Calculations on S on N's site in BN (space group F-43m) (with the pure elements as reservoirs) with rev-vdW-DF2 with HSE06 band edges (remark: not converged with the cell's size; not checked against measurements) yield a formation energy ΔE_f with the Fermi level at the center of the bandgap of 5.98 eV and an energetically most favorable charge state, Fermi level halfway between VBM and CBM of 1 e.

Calculations on an Ar interstitial defect (Ar_{i}) in indium gallium zinc oxide (space group R3m) (μ_i = μ_i(pure element) for every species) with r2SCAN with HSE06 band edges (remark: a lower state may be missing; not checked against measurements) yield a formation energy ΔE_f with the Fermi level at the center of the bandgap of 5.20 eV and an energetically most favorable charge state, Fermi level halfway between VBM and CBM of 2 e.

Calculations on W substituting for Ta (W_{Ta}) in anosovite-type tantalum(V) nitride (site 8f (6 N, ⟨d⟩ = 2.09 Å), chemical potentials of the pure elements) with rev-vdW-DF2 with HSE06 band edges (remark: not checked against measurements) yield a formation energy ΔE_f with the Fermi level at the center of the bandgap of 1.66 eV and an energetically most favorable charge state, Fermi level halfway between VBM and CBM of 1 e.

With HSE06 hybrid DFT, we obtain for Sn substituting for Al (Sn_{Al}) in Al3YN4 (space group Cm) (alloy with ordered site occupancy, 2a crystallographic site with 4 adjacent nitrogen atoms, 1.96 Å away on average, μ_i set to the energy per atom of each pure element) (remark: not checked against measurements) a formation energy ΔE_f with the Fermi level at the center of the bandgap of 2.92 eV, an energetically most favorable charge state, Fermi level halfway between VBM and CBM of 1 e, an E_form at the VBM (q = +1) of 1.05 eV and an E_form at the VBM (q = -1) of 6.66 eV.

Calculations on Fe substituting for Zr (Fe_{Zr}) in monoclinic zirconia (μ_i = μ_i(pure element) for every species) with rev-vdW-DF2 with HSE06 band edges (remark: not checked against measurements) yield a formation energy ΔE_f with the Fermi level at the center of the bandgap of 7.42 eV and an energetically most favorable charge state, Fermi level halfway between VBM and CBM of -1 e.

Calculations on Hf substituting for Al (Hf_{Al}) in B3 aluminum antimonide (μ_i = μ_i(pure element) for every species) with r2SCAN+rVV10 with HSE06 band edges (remark: not checked against measurements) yield a formation energy ΔE_f with the Fermi level at the center of the bandgap of 1.45 eV and an energetically most favorable charge state, Fermi level halfway between VBM and CBM of 1 e.

With HSE06 hybrid DFT, we obtain for a F interstitial defect (F_{i}) in rutile tin dioxide (μ_i = μ_i(pure element) for every species) (remark: a lower state may be missing; the guest may have taken a host atom's site; not checked against measurements) a formation energy ΔE_f with the Fermi level at the center of the bandgap of 0.67 eV, an energetically most favorable charge state, Fermi level halfway between VBM and CBM of 1 e and an E_form at the VBM (q = +1) of -0.76 eV.

Calculations on Li on Ge's site in α-GeSe (space group Pnma) (with the pure elements as reservoirs) with HSE06 hybrid DFT (remark: not checked against measurements) yield a formation energy ΔE_f with the Fermi level at the center of the bandgap of -1.73 eV, an energetically most favorable charge state, Fermi level halfway between VBM and CBM of -1 e and an E_form at the VBM (q = -1) of -1.05 eV.